Formula; Space group; Method; Bulk modulus K [GPa]
BaClHO; P63mc, #186; r²SCAN+rVV10; 35